Sr2Au4In5 [Immm]
functional: DFT-r2SCAN
quadrupole coupling size (Au): 173 MHz
highest NQR line (Au): 87.0 MHz

Ba4PtIn [P21/m]
functional: DFT-r2SCAN
field gradient Vzz (Pt): 6.93 ×10²¹ V/m²
field gradient's asymmetry (Pt): 0.82

Cu2Au2Si [Fmm2, No. 42], Au-197 Moessbauer spectrometry
functional: DFT-r2SCAN
quadrupole splitting (Au): 1.37 mm/s
field gradient Vzz (Au): 12.6 ×10²¹ V/m²
field gradient's asymmetry (Au): 0.38

TiF2 (titanium difluoride) [Pc, No. 7]
functional: r²SCAN+U+rVV10
mean electron mass: 2.20 electron masses

ScIrGe [P-62m, No. 189]
functional: DFT-r2SCAN
quadrupole coupling size (Ir): 222 MHz
highest NQR line (Ir): 112 MHz

Ni2IrZn8 [C2/m, No. 12]
functional: DFT-r2SCAN
field gradient Vzz (Ir): -10.5 ×10²¹ V/m²
field gradient's asymmetry (Ir): 0.16

Co(SO4)2 [C2/m, No. 12], at 300 kelvin
functional: r²SCAN+U+rVV10
lattice thermal conductivity (a): 1.5 W/(m K)
lattice thermal conductivity (c): 17 W/(m K)

C12H12FeO6 [P21/c]
functional: r²SCAN+rVV10 shifted to the HSE06 gap
refractive index at 589 nm: 1.09

MgNiIr2 [C2/m, No. 12]
functional: r²SCAN with spin–orbit coupling
magnetic anisotropy constant: 0.40 MJ/m³
magnetic anisotropy energy: 0.14 meV per magnetic atom

RbTl2HgBr5 [I4/mcm, No. 140]
functional: r²SCAN+rVV10
field gradient Vzz (Hg): -6.70 ×10²¹ V/m²
field gradient's asymmetry (Hg): 0.00
quadrupole coupling size (Hg): 62.7 MHz
highest NQR line (Hg): 31.4 MHz

Li2ScIO6 [R3, No. 146], O-site C, Wyckoff position 9b (0.01, 0.38, 0.45), chemical potentials fixed by the host's decomposition products
functional: r²SCAN with HSE06 band edges
remark: further charges may be stable
formation energy with Fermi level at valence band top (charge +4): 0.05 eV
formation energy with Fermi level at valence band top (charge +3): 1.68 eV

AuSiF6 [P-1, No. 2], at 300 kelvin
functional: r²SCAN+rVV10
median lifetime (heat carriers along the worst direction): 7.3 ps